Calculated properties

DFT (PBEsol) run on L12 Al₃Ti, Hg_Al, site fraction 1/24 finished: substitution energy E_sub = 0.28 eV
DFT (PBEsol) run on (112̄0)-oriented AsHf₂P surface [R3m, no. 160], 10.9 Å thick finished: density of electronic states g(E) within roughly 0.2 eV on either side of the Fermi level = 0.464 states/eV per atom
HSE06+D3(BJ) run on h-GaTe, Fe_Te, site fraction 1/16 (remark: doubtful: it includes the strain energy of another functional's geometry) finished: substitution energy E_sub = 3.13 eV
optB88-vdW run on alpha-Ta2C [P-3m1] finished: density of electronic states g(E) within roughly 0.4 eV on either side of the Fermi level = 0.280 states/eV per atom
PET-OMAD-S (machine-learned potential) run on Sc₂Zn₂Zr₃ [R3m, no. 160], neutral V_Zn (next to 4 Sc, 3 Zn and 4 Zr), 28-atom cell, chemical potentials of the pure elements finished: defect formation energy = 1.52 eV
r2SCAN+SOC run on CaGa₆Ni [P4/mmm, no. 123], In_Ga (9-fold site), site fraction 1/24 finished: density of electronic states g(E) within roughly 0.4 eV on either side of the Fermi level = 0.262 states/eV per atom
DFT-LDA run on Mn2TiS4 [Cm], (010) surface, 4.8 Å film finished: workfunction = 5.40 eV
hybrid DFT (HSE06) run on Ni3Ag3Sn2 [R-3m], (11-20) surface, 10.9 Å film finished: workfunction = 4.52 eV